transition-state theory on r2SCAN+rVV10 predicts that the reaction O-H* + TiI4 → O-TiI3* + HI at a full inhibitor layer of (dimethylamino)trimethylsilane (bound by SiMe3(NMe2) + H* → SiC3H9* + C2H7N; 0.7 per nm²) on SiOCH model surface of methylated a-SiO2 (2.8 Si-CH3/nm², 1.4 OH/nm²) (supercell area 1.45 nm², p_gas = 10 Pa) (remark: not checked against measurements; one patch of a glass that a learned potential made; the slab may have a lower form; with estimated vibrations) has a log10 of the rate constant of desorption of the gaseous product in s⁻¹ (400 °C) of 12.2 and a log10 of the reaction probability per collision (400 °C) of -7.8.